Computed values

- 4H-silicon carbide (P63mc, no. 186), P(Si) defect, 4H polytype, quasi-cubic (k) Si site, charge +1, no free-carrier scattering, 1e20 defects/cm³, averaged over directions: r²SCAN + T-matrix and Boltzmann transport (remark: this method missed its lab check on dopants that give free carriers) κL (300 K, defect mass perturbation only) 424 W/m·K